Mg2SbN3 (space group No. 12), temperature: 600, bands: hse06, carriers: holes, doping: 19 | r2SCAN's bands fitted to HSE06's (with spin-orbit coupling) | electronic band gap used (HSE06 hybrid functional, spin-orbit effects included) 3.62 eV
Co5GaB2 (space group No. 71) | DFT (r2SCAN) | principal plasma energy ratio ħω_p,mid/ħω_p,max 0.89 | solar absorptance of a flat surface 43 % | T_vis (daylight, 10 nm thick film) 26 % | Q_LSP (−ε′/ε″) at 300 nm 0.00 | reflectivity at 300 nm 40 % | difference in %R between polarizations (λ = 300 nm) 10 points